Calculated properties

r2SCAN meta-GGA predicts that orthorhombic HoMoB4 [Pbam] (600 K) has a frequency below which heat is carried in 100 nm grains (50%) of 103 cm-1 and a frequency below which heat is carried in 100 nm grains (90%) of 438 cm-1.

r2SCAN+rVV10 gives tetragonal AgIn3As2S2 [P-4m2] (600 K) a frequency below which heat is carried in 100 nm grains (50%) of 54 cm-1 and a frequency below which heat is carried in 100 nm grains (90%) of 133 cm-1.

r2SCAN+rVV10 gives monoclinic Ba6PdSe5 [C2/m] (600 K) a frequency below which heat is carried in 100 nm grains (50%) of 48 cm-1 and a frequency below which heat is carried in 100 nm grains (90%) of 92 cm-1.

r2SCAN meta-GGA predicts that rhombohedral LiAsF6 [R-3] (300 K) has a frequency below which heat is carried in 100 nm grains (50%) of 64 cm-1 and a frequency below which heat is carried in 100 nm grains (90%) of 244 cm-1.